{"compound": "Si₂Cl₆* → 2SiCl₃* step on Si-terminated NbSi₂(10-12) + 5.2 I/nm²", "system": "in-plane cell area 1.53 nm²", "method": "rev-vdW-DF2", "remark": "this method missed its lab check on clean surfaces' barriers; only an estimate, as no saddle converged", "forward activation barrier from the adsorbed reactant [eV]": 1.71, "apparent activation energy relative to the gas-phase reactant [eV]": 1.13}
{"compound": "hexagonal HfB₂", "space_group": "P6/mmm, no. 191", "system": "calcium diffusion via vacancies, substitutional on the Hf site, paired with a Hf vacancy, chemical potentials limited by the elemental phases or spontaneous vacancy formation, competing compounds neglected", "method": "PBEsol on r2SCAN geometries", "remark": "the same calculation in r2SCAN missed its lab check; may not be converged with the cell's size; diffusion in real samples may be far faster", "E_a for diffusion, equilibrium c_v, Hf-rich [eV]": 11.80, "E_a for diffusion, equilibrium c_v, B-rich [eV]": 8.56}
{"compound": "amorphous indium gallium zinc oxide with an atomic ratio of In:Ga:Zn = 2:1:1", "system": "O atom (neighbours Ga at 1.82 Å (which has 4 O), In at 2.25 Å (6 O), In at 2.31 Å (6 O), In at 2.39 Å (6 O); 2.19 Å from the defect) at an O vacancy (charge +2; the missing O was bonded to 2 In and 1 Ga; nearest metals In at 2.0 Å, In at 2.3 Å, Ga at 2.5 Å, In at 3.1 Å and In at 3.4 Å)", "method": "HSE06 ΔSCF on r2SCAN geometries", "remark": "not checked against measurements; a learned potential made the glass; includes a lasting rearrangement of the glass; without the cell's charged background, about 0.2 eV higher per unit of positive charge", "oxygen 1s core-level binding energy minus its mean value in the film without defects [eV]": 0.70}
{"compound": "CoSi2", "space_group": "Fm-3m", "system": "randomly placed F atoms on Co sites, 12.1 per 100 lattice sites, or 36% of the Co sites", "method": "PBEsol", "remark": "the lattice partly rebuilt itself on relaxing; a cell changed shape, which a film might not allow", "typical F–F NN distance [Å]": 3.63, "typical nearest-neighbor distance from F to Co [Å]": 2.91, "typical nearest-neighbor distance from F to Si [Å]": 1.78, "typical Co–Co NN distance [Å]": 3.71, "typical nearest-neighbor distance from Co to Si [Å]": 2.23, "typical Si–Si NN distance [Å]": 2.44}